DFT results

Formula	System	Method	Remark	Thermochemical threshold at 0 K [eV]
dissociation of an isolated InCl3(NH3) molecule into InCl2(NH3) and Cl⁻ upon capture of a free electron	-	CCSD(T)//ωB97X-D3(BJ)	not checked against measurements	0.50
gas-phase ion-pair formation e⁻ + GeH(vinyl) → GeH⁺ + C2H3⁻ + e⁻	-	r2SCAN-D4//ωB97X-D3(BJ)	not checked against measurements	10.51
dissociation of an isolated TiH2 molecule into TiH and H⁻ upon capture of a free electron	-	ωB97M-V//ωB97X-D3(BJ)	not checked against measurements	1.99
the gas-phase dissociative electron attachment e⁻ + SiH2Br → SiHBr + H⁻	-	B2GP-PLYP-D3(BJ)//ωB97X-D3(BJ)	not checked against measurements	1.99
gas-phase dissociative ionization e⁻ + Pt(CO)2(CNMe) → Pt(CO)2⁺ + CNMe + 2 e⁻	CNMe: methyl isocyanide	ωB97M-V//ωB97X-D3(BJ)	not checked against measurements; far from the other functionals	9.84
the gas-phase dissociative electron attachment e⁻ + Ir(CO)(N2) → Ir(N2)⁻ + CO	-	r2SCAN-D4//ωB97X-D3(BJ)	not checked against measurements; a ground state's spin is unsure	1.77
O atom elimination from RuO2F upon gas-phase electron capture to leave the RuOF⁻ anion	-	ωB97M-V//ωB97X-D3(BJ)	not checked against measurements; unsure, as CCSD(T) disagrees; a ground state's spin is unsure	2.36
gas-phase dissociative electron attachment e⁻ + SbMe2(NCO) → SbMe(NCO) + CH3⁻	-	B2GP-PLYP-D3(BJ)//ωB97X-D3(BJ)	not checked against measurements	2.52
the gas-phase dissociative ionization e⁻ + SbH2Me → SbH2⁺ + CH3 + 2 e⁻	-	B2GP-PLYP-D3(BJ)//ωB97X-D3(BJ)	not checked against measurements	10.94
gas-phase electron-impact dissociative ionization PbOCl + e⁻ → Cl⁺ + PbO + 2e⁻	-	PBE0-D3(BJ)//ωB97X-D3(BJ)	not checked against measurements	15.09
gas-phase electron-impact dissociative ionization SrCl2 + e⁻ → Cl⁺ + SrCl + 2e⁻	-	ωB97M-V//ωB97X-D3(BJ)	not checked against measurements	17.94
O⁻ + IrOBr2⁺ ion-pair channel of gas-phase IrO2Br2 under electron impact	-	CCSD(T)//ωB97X-D3(BJ)	not checked against measurements; some of this molecule's thresholds have a large triples correction	11.10
the gas-phase ion-pair formation e⁻ + Pd(OAc) → Pd⁺ + OAc⁻ + e⁻	-	r2SCAN-D4//ωB97X-D3(BJ)	not checked against measurements	8.47
dissociation of an isolated CrO2F2 molecule into CrO2F and F⁻ upon capture of a free electron	-	PBE0-D3(BJ)//ωB97X-D3(BJ)	not checked against measurements; the double hybrid and the other functionals disagree	0.92
electron-impact ion-pair formation from gas-phase PH(SiH3) giving rearranged P(SiH3)⁺ and H⁻	-	CCSD(T)//ωB97X-D3(BJ)	not checked against measurements	10.58
gas-phase dissociative electron attachment e⁻ + PH2(iPr) → PH(iPr)⁻ + H	-	PBE0-D3(BJ)//ωB97X-D3(BJ)	not checked against measurements	2.38
the gas-phase dissociative ionization e⁻ + NbMe4 → NbMe3 + CH3⁺ + 2 e⁻	-	r2SCAN-D4//ωB97X-D3(BJ)	not checked against measurements	12.88
dissociative ionization of gaseous Se(NH2)2 to Se(NH2)⁺ + NH2 + 2e⁻ by electron impact	-	r2SCAN-D4//ωB97X-D3(BJ)	not checked against measurements	10.74
gas-phase dissociative electron attachment e⁻ + hfac → CF3C(O)CHCO⁻ + CF3	parent molecule: the neutral radical of the hexafluoroacetylacetonato ligand	ωB97M-V//ωB97X-D3(BJ)	not checked against measurements	-0.17
Cl⁻ + VO⁺ ion-pair channel of gas-phase VOCl under electron impact	-	r2SCAN-D4//ωB97X-D3(BJ)	not checked against measurements	8.30
gas-phase ion-pair formation e⁻ + Ru(CO)3(NCMe) → Ru(CO)3⁻ + MeCN⁺ + e⁻	NCMe: acetonitrile	B2GP-PLYP-D3(BJ)//ωB97X-D3(BJ)	not checked against measurements	11.66
the gas-phase ion-pair formation e⁻ + AlH2I → AlH2⁺ + I⁻ + e⁻	-	r2SCAN-D4//ωB97X-D3(BJ)	not checked against measurements	7.83
gas-phase dissociative ionization e⁻ + TaMeCl4 → TaMeCl3 + Cl⁺ + 2 e⁻	-	ωB97M-V//ωB97X-D3(BJ)	not checked against measurements	16.75
gas-phase dissociative ionization e⁻ + CuCp(C2H4) → Cu(C2H4) + Cp⁺ + 2 e⁻	-	r2SCAN-D4//ωB97X-D3(BJ)	not checked against measurements	12.19